| Compound | Case | Functional | Remark | log10 of the uptake selectivity for Mo(110) over SiO2 (ratio of rates) at 150 °C | log10 of the uptake selectivity for Mo(110) over SiO2 (ratio of rates) at 250 °C | log10 of the uptake selectivity for Mo(110) over SiO2 (ratio of rates) at 350 °C |
|---|---|---|---|---|---|---|
| bare molybdenum(110) versus amorphous SiO2, OH coverage 4.1 nm⁻² | initial uptake of tetrakis(dimethylamido)zirconium with no inhibitor, precursor gas at 10 Pa | transition-state theory on optB88-vdW//r²SCAN+rVV10 (no better than guessing on published processes) | r2SCAN+rVV10 missed its lab check on sticking probabilities; first steps on ideal surfaces, not a film's selectivity; one patch of a glass that a learned potential made; the slab has a lower form; this approach missed its lab check on selectivity; uptake on Mo(110) may be too high; uptake on SiO2 may be too high | 0.0 | 0.0 | 0.0 |